Compound  Space group  Theory  Remark  Mixing energy relative to BaBrI and SrBrI in the P4/nmm structure [meV/atom]
BaSr3Br4I4  I4mm, No. 107  optB86b-vdW  doubtful: it includes the strain energy of another functional's geometry  3.969